Computed values

Within DFT-PBEsol, Rh5In6 in Immm, no. 71 is found to have a formation energy per atom of -0.41 eV atom⁻¹.